Calculated properties

| Formula | Space group | Case | Functional | Average nearest-neighbour interatomic distance [Å] | Smallest first-neighbour distance of copper [Å] | Largest Cu–ligand distance in the first coordination shell [Å] |
|---|---|---|---|---|---|---|
| tetragonal ScU3Cu8Si8 | I4mm | +4.5% equibiaxial strain in (001), other strain components zero | PBEsol | 2.514 | 2.316 | 2.439 |